Computed values

CH3C(CH2)CH3/Rh(111) / rev-vdW-DF2 / ΔE_ZPE upon adsorption: -0.04 eV / Bader charge on the adsorbate (net): -0.09 e / ΔWF on adsorption, 1.01 nm² per adsorbate: -0.85 eV / upper end of the adsorbate's harmonic vibrational spectrum: 2971 cm⁻¹
CH3CCCCH/Mo(110) / rev-vdW-DF2 / ΔE_ZPE upon adsorption: 0 eV / Bader charge on the adsorbate (net): -1.95 e / ΔWF on adsorption, 1.12 nm² per adsorbate: -0.43 eV / upper end of the adsorbate's harmonic vibrational spectrum: 2981 cm⁻¹
AlBr(N(CH3)2)2 adsorbed on the mixed Al–Sc termination of Al3Sc(111) / rev-vdW-DF2 / ΔE_ZPE upon adsorption: 0.04 eV / Bader charge on the adsorbate (net): -0.74 e / ΔWF on adsorption, 1.16 nm² per adsorbate: -0.24 eV / upper end of the adsorbate's harmonic vibrational spectrum: 3032 cm⁻¹
CH3C(CH2)OH/Ru(10-15) / rev-vdW-DF2 / ΔE_ZPE upon adsorption: 0.01 eV / Bader charge on the adsorbate (net): -0.16 e / ΔWF on adsorption, 1.35 nm² per adsorbate: -0.39 eV / upper end of the adsorbate's harmonic vibrational spectrum: 3464 cm⁻¹
SiHF3 on the Si/Ti-terminated C54 TiSi2(131) surface (a < b < c setting) / rev-vdW-DF2 (remark: some starts fell apart, so it may be short-lived) / ΔE_ZPE upon adsorption: -0.02 eV / Bader charge on the adsorbate (net): -0.86 e / ΔWF on adsorption, 1.11 nm² per adsorbate: 0.59 eV / upper end of the adsorbate's harmonic vibrational spectrum: 2211 cm⁻¹
SiHI3 on Si-terminated tetragonal MoSi2(112) / rev-vdW-DF2 (remark: a pose with a barely broken bond is lower; some starts fell apart, so it may be short-lived) / ΔE_ZPE upon adsorption: 0.01 eV / Bader charge on the adsorbate (net): 0.02 e / ΔWF on adsorption, 1.24 nm² per adsorbate: -0.40 eV / upper end of the adsorbate's harmonic vibrational spectrum: 2165 cm⁻¹
N/Ti-terminated TiN(100) with adsorbed HCHO / rev-vdW-DF2 / ΔE_ZPE upon adsorption: 0.06 eV / Bader charge on the adsorbate (net): -0.94 e / ΔWF on adsorption, 1.07 nm² per adsorbate: 0.56 eV / upper end of the adsorbate's harmonic vibrational spectrum: 2899 cm⁻¹
N2H4 adsorbed on N-terminated ε-TaN(10-11) / rev-vdW-DF2 / ΔE_ZPE upon adsorption: 0.09 eV / Bader charge on the adsorbate (net): 0.04 e / ΔWF on adsorption, 1.12 nm² per adsorbate: -1.08 eV / upper end of the adsorbate's harmonic vibrational spectrum: 3339 cm⁻¹
BH2OCH(CH2N(CH3)2)(CH3)* on Ni(111) / rev-vdW-DF2 / ΔE_ZPE upon adsorption: -0.13 eV / Bader charge on the adsorbate (net): -0.15 e / ΔWF on adsorption, 0.85 nm² per adsorbate: -1.49 eV / upper end of the adsorbate's harmonic vibrational spectrum: 3059 cm⁻¹
SiClI3 on Si-terminated tetragonal WSi2(112) / rev-vdW-DF2 (remark: an adsorbate has partly split) / ΔE_ZPE upon adsorption: -0.01 eV / Bader charge on the adsorbate (net): -1.05 e / ΔWF on adsorption, 1.24 nm² per adsorbate: 0.63 eV / upper end of the adsorbate's harmonic vibrational spectrum: 299 cm⁻¹
CH3C(CH2)CH3 adsorbed on Ru/Si-terminated CsCl-type RuSi(110) / rev-vdW-DF2 / ΔE_ZPE upon adsorption: 0.04 eV / Bader charge on the adsorbate (net): -0.06 e / ΔWF on adsorption, 0.97 nm² per adsorbate: -0.78 eV / upper end of the adsorbate's harmonic vibrational spectrum: 3086 cm⁻¹
CH3C(CH3)O adsorbed on Cu(111) / rev-vdW-DF2 / ΔE_ZPE upon adsorption: 0.02 eV / Bader charge on the adsorbate (net): -0.01 e / ΔWF on adsorption, 0.9 nm² per adsorbate: -1.49 eV / upper end of the adsorbate's harmonic vibrational spectrum: 3062 cm⁻¹